Computed values

formula, space group, system, method, remark, result
reaction Mo(PhEt)2* + O* → Mo(cyclo[C(CHCH3)CHCHCHCHCH])(PhEt)* + OH* on Mo(111), -, PhEt: ethylbenzene, RPBE//rev-vdW-DF2, this method puts whole depositions too far uphill, "energy change of the surface reaction, each species adsorbed on its own -2.49 eV"
exit-channel complex of the gas-phase TaCl5 + Zn(C2H5)2 → Ta(C2H5)Cl4 + Zn(C2H5)Cl ligand exchange, -, spin singlet, r2SCAN-D4//ωB97X-D3(BJ), not checked against measurements, 298 K enthalpy referenced to the isolated reactants -96.6 kJ/mol
amorphous Al2O3 film surface with an areal OH density of 7.2/nm², -, "reaction [C4H12NSi]* + Mo(C6H6)2 → [C4H12NSi]Mo(C6H6)* + C6H6 at a full inhibitor layer of bis(dimethylamino)dimethylsilane (bound by SiMe2(NMe2)2 + H* → SiC4H12N* + C2H7N; 1.8 per nm²), less one molecule per cell,, lateral cell area: 1.11 nm²", HSE06-D3(BJ)//r2SCAN+rVV10, not checked against measurements; a structure isn't fully relaxed; one patch of a glass that a learned potential made; the slab has a lower form, net reaction energy with reactants and products at infinite separation 1.53 eV
bare W(110), -, "reaction IMe → C5H7N2* + H* (by C-H scission; IMe = 1,3-dimethylimidazol-2-ylidene), 1.13 nm² cell, gas at 10 Pa", transition-state theory on r2SCAN+rVV10, this method missed its lab check on sticking probabilities; assumes that the H is carried off, "log10(r_net / s⁻¹) per site at 150 °C, competing reactions neglected 1.8; log10(r_net / s⁻¹) per site at 250 °C, competing reactions neglected 3.8; log10(r_net / s⁻¹) per site at 350 °C, competing reactions neglected 4.3; log10(r_net / s⁻¹) per site at 450 °C, competing reactions neglected 4.3"
an isolated pair of neutral Sr and Te atoms, -, "lowest electronic state found, head-on collision, by centre-of-mass energy", scalar-relativistic ωB97M-V, not checked against measurements, minimum internuclear distance at a collision energy of 1000 eV 0.700 Å; minimum internuclear distance at a collision energy of 3000 eV 0.4916 Å
Rb3Au7, Cmmm, "r2SCAN structure, axes a < c < b", PBEsol + Boltzmann transport with a constant mean free path, the same calculation in r2SCAN missed its lab check; a component's sign depends on the scattering that is assumed; so anisotropic that a polycrystal's value can lie far from the mean, "normal Hall coefficient at 295 K (low field along a, negative for n-type conduction) 2.41 ×10⁻¹⁰ m³/C; ordinary Hall coefficient R0 at 295 K in a weak field parallel to b (negative for electron-like carriers) -3.69 ×10⁻¹⁰ m³/C; low-field ordinary Hall coefficient RH at 295 K for B ∥ c 4.14 ×10⁻¹⁰ m³/C; directionally averaged low-field Hall coefficient R0 at T = 295 K 0.952 ×10⁻¹⁰ m³/C"
pristine freestanding hexagonal SiO2 bilayer with one H2O molecule on it, -, -, HSE06-D3(BJ) on r2SCAN+rVV10 geometries, "r2SCAN+rVV10 missed its lab check on the few such cases measured; partly strain, at r2SCAN+rVV10's lattice constant", "saddle-point energy for passage through the sheet, referenced to the gas phase 0.242 eV; penetration barrier relative to the physisorption minimum 0.39 eV; E(highest point of passage) − E(well inside the opening) 0.45 eV"
hydrogen interstitial (H_i) in a-In-Ga-Zn-O with In:Ga:Zn = 5:1:6, -, "162-atom supercell, sample 2", r2SCAN + transition-state theory, a learned potential made the glass; not checked against measurements, H/D isotope effect on diffusivity (DH/DD) at 100 °C 2.2; H/D isotope effect on diffusivity (DH/DD) at 200 °C 1.7; H/D isotope effect on diffusivity (DH/DD) at 300 °C 1.5; H/D isotope effect on diffusivity (DH/DD) at 400 °C 1.4
gas-phase dissociative electron attachment e⁻ + TiCl2(OMe)2 → TiCl(OMe)2⁻ + Cl, -, -, PBE0-D3(BJ)//ωB97X-D3(BJ), not checked against measurements; a ground state's spin is unsure, thermochemical threshold Eth(0 K) 3.52 eV
gaseous 1-ethylcyclopentadiene (EtCpH), -, "C atom (bonded to H and 2 C; C-C 1.35 to 1.50 Å), isolated, in vacuum", HSE06 ΔSCF on r2SCAN+rVV10 geometries, -, C 1s XPS binding energy on the vacuum scale with single-line experimental calibration 289.73 eV; C 1s core-level shift with respect to C bound to 4 H atoms in gaseous CH4 -1.11 eV
amorphous In-Ga oxide (In:Ga = 1:5), -, "O atom (neighbours Ga at 1.86 Å (which has 4 O), Ga at 1.89 Å (5 O), In at 2.15 Å (4 O); 5.02 Å from the defect) at an O vacancy holding one H (charge 0; as H on metal; the missing O was bonded to 3 Ga; nearest metals Ga at 1.7 Å, Ga at 1.9 Å, Ga at 2.2 Å, In at 3.1 Å and Ga at 3.4 Å)", HSE06 on r2SCAN geometries, not checked against measurements; a learned potential made the glass; this form is never the stable one in HSE06, isotropic hyperfine interaction constant of the ¹⁷O nucleus -95.0 MHz; principal ¹⁷O hyperfine coupling constant of smallest magnitude -82.0 MHz; ¹⁷O hyperfine principal value (intermediate in magnitude) -82.0 MHz; ¹⁷O hyperfine principal value (largest in magnitude) -121 MHz
the gas-phase dissociative ionization e⁻ + Y(NH2)2 → Y(NH2) + NH2⁺ + 2 e⁻, -, -, r2SCAN-D4//ωB97X-D3(BJ), not checked against measurements, thermochemical threshold Eth(0 K) 14.99 eV
isolated neutral Be–P atom pair, -, "Φ = V/VC, with VC the bare-nucleus Coulomb repulsion, lowest electronic state found", scalar-relativistic r2SCAN, not checked against measurements, Coulomb screening function at an internuclear distance of 1.3 Å 0.00852; Coulomb screening function at an internuclear distance of 1.4 Å 0.00477; Coulomb screening function at an internuclear distance of 1.5 Å 0.00156; Coulomb screening function at an internuclear distance of 1.6 Å -0.000692; Coulomb screening function at an internuclear distance of 1.8 Å -0.00300
amorphous HfOF2, -, "ligand transfer F* + SiCl4 → Cl* + SiFCl3, which hands Cl to a top Hf atom (originally bonded to 6 F), 1.39 nm² cell", HSE06-D3(BJ)//r2SCAN+rVV10, not checked against measurements; one site of one small amorphous model, "ΔE_ads before reaction (negative if bound) -0.68 eV; reaction energy ΔE = E(separated products) − E(separated reactants) -0.20 eV; ΔE_rxn (separated reactants → adsorbed products, before desorption) -0.69 eV; energy to desorb the gaseous product 0.49 eV; energy of reaction from isolated reactants to desorbed products, with the surface in its most stable structure found -0.27 eV"
"m-Hf0.5Zr0.5O2 (111) slab in vacuum (P21/c, 10 cation layers)", -, "Hf and Zr ordered on alternating planes, unpassivated", r2SCAN+rVV10, not checked against measurements; the k-mesh can miss a band edge, "electron affinity from the bulk band edge for the surface with the higher vacuum level 3.07 eV; χ (bulk CBM, lower-E_vac side) 3.02 eV"
monoclinic HfO2, P21/c, "Ta on Hf's site, net spin 0 μB at charge +1 and 1 μB at charge 0", DD-r2SCAN, such values missed their lab check, "lattice relaxation energy in charge state +1, starting from the relaxed structure of charge state 0 0.94 eV; dimensionless Huang–Rhys coupling constant S for the defect relaxing in charge state +1 from its charge 0 geometry 15; accepting-mode phonon energy ħΩ for charge state +1, along the +1/0 configuration coordinate 54 meV; lattice relaxation energy in charge state 0, starting from the relaxed structure of charge state +1 0.91 eV; dimensionless Huang–Rhys coupling constant S for the defect relaxing in charge state 0 from its charge +1 geometry 15; accepting-mode phonon energy ħΩ for charge state 0, along the +1/0 configuration coordinate 52 meV"
gas-phase dissociation GaCl(OiPr)⁺ → Ga(OiPr)⁺ + Cl, -, -, ωB97M-V//ωB97X-D3(BJ), not checked against measurements; the ion is at best metastable, reaction energy for dissociation at 0 K 3.52 eV
AlCpI adsorbed on Al/Rh-terminated RhAl(110), -, -, optB88-vdW//rev-vdW-DF2, "the same calculation in rev-vdW-DF2 missed its lab check; some starts fell apart, so it may be short-lived", "reaction energy to form it from solid aluminum and gaseous CH4, HI and H2 2.22 eV"
amorphous InGaZnO4 (cooled at 3 K/ps), -, "O atom (bonded to 3 In at 2.12 to 2.23 Å), defect-free, quenched sample 2", r²SCAN, such values missed their lab check; a learned potential made the glass, ¹⁷O quadrupolar coupling constant C_Q 4.50 MHz; η (EFG) 0.65
F atom adsorbed on the Ir(211) surface, -, -, rev-vdW-DF2, -, minimum adsorbate–surface F–Ir distance 2.14 Å
bare Co(0001) surface, -, "reaction [C4H7O]* + HfCl4 → Cl* + [C4H7O]HfCl3* at a full inhibitor layer of butanal (bound by butanal → C4H7O* + ½ H2; 6.1 per nm²), less one molecule per cell,, lateral cell area: 1.47 nm²", optB88-vdW//r2SCAN+rVV10, not checked against measurements; the reference layer relaxed to a lower form; the top may be a constrained point on the way into the layer, TS energy relative to separated reactants 0.47 eV
gas-phase dissociative electron attachment e⁻ + CuCl(NCMe) → Cu(NCMe) + Cl⁻, -, NCMe: acetonitrile, CCSD(T)//ωB97X-D3(BJ), not checked against measurements, thermochemical threshold Eth(0 K) 1.67 eV
"TiN(111), with a full layer of O in the places of the next N, after adsorbing 9.7 Cl per nm²", -, "reaction HCl(g) → Cl(surface) + 1/2 H2(g), lateral cell area of 0.93 nm²", r2SCAN+rVV10, "not checked against measurements; a rebuilt layer, which a real surface needn't reach", "avg. reaction energy, zero to current coverage -0.61 eV"
gas-phase ion-pair formation e⁻ + Hf(OiPr) → Hf⁺ + OiPr⁻ + e⁻, -, -, PBE0-D3(BJ)//ωB97X-D3(BJ), not checked against measurements; an atom's spin-orbit lowering may be too small, thermochemical threshold Eth(0 K) 10.13 eV